Calculated properties

* Ga4InTe7 [Pmn21], Si incorporated on the Ga sublattice (SiGa) (site 2 of 2), 1 in every 8 substituted: DFT-r2SCAN substitution energy 0.66 eV